First-principles data

When intermetallic La3IrAu [Pnma] is calculated with r²SCAN, the formation energy is -0.8 eV per atom.
We ran r2SCAN+U on KPbCr2F9 [Pnma] and found that its minimum Cr–F interatomic distance is 1.88 angstrom, its minimum Pb–F interatomic distance is 2.42 angstrom and its minimum K–F interatomic distance is 2.72 angstrom.
When intermetallic Ta3PdAu [I4mm] is calculated with r²SCAN, the imaginary part of the interband dielectric function at 0.5 eV is 74, the imaginary part of the interband dielectric function at 0.75 eV is 38, the imaginary part of the interband dielectric function at 1 eV is 33, the imaginary part of the interband dielectric function at 1.25 eV is 24, the imaginary part of the interband dielectric function at 1.5 eV is 20 and the imaginary part of the interband dielectric function at 2 eV is 20.
We ran r²SCAN on Pd3PtSn [Pnma] and found that its resistivity–mean free path product along the worst axis is 23.4 ×10⁻¹⁶ Ω m².
When AgScCr2O7 (silver scandium chromium oxide) [C2] is calculated with r2SCAN+U, the 11 component of the elastic stiffness tensor in Voigt notation is 137 GPa, the 12 component of the elastic stiffness tensor in Voigt notation is 70.9 GPa, the 13 component of the elastic stiffness tensor in Voigt notation is 78.4 GPa, the 22 component of the elastic stiffness tensor in Voigt notation is 122 GPa, the 23 component of the elastic stiffness tensor in Voigt notation is 88.7 GPa and the 33 component of the elastic stiffness tensor in Voigt notation is 151 GPa.
When Ba4Fe3Se10 (barium iron selenide) [P2_1/c] is calculated with r2SCAN+rVV10, the band gap pressure coefficient is -55.5 meV/GPa, the computed ∂E_g/∂(ln V) is 2.26 eV, the computed change in the smallest direct energy gap per unit volumetric strain is 2.04 eV, the logarithmic volume derivative of the magnetic moment is 0.15 and the bulk modulus B is 40.8 GPa.
We ran r²SCAN on Sr2Zn3In4Sn [P-4m2] and found that its electron occupation of the 3d subshell per zinc atom is 10, its mean energy of the filled zinc 3d states measured from the Fermi level is -7.57 eV, its electron occupation of the 5s subshell per indium atom is 1.4, its mean energy of the filled indium 5s states measured from the Fermi level is -5.68 eV, its electron occupation of the 5p subshell per indium atom is 2.8 and its mean energy of the filled indium 5p states measured from the Fermi level is -2.64 eV.
When Ca2FePt3Ge4 [P-4m2] is calculated with r²SCAN, the shear elastic modulus is 30.8 GPa, the Young's modulus is 84.7 GPa, the ν is 0.37, the calculated density is 9.09 g/cm^3, the bulk modulus B is 110 GPa and the Ranganathan–Ostoja-Starzewski anisotropy index is 0.42.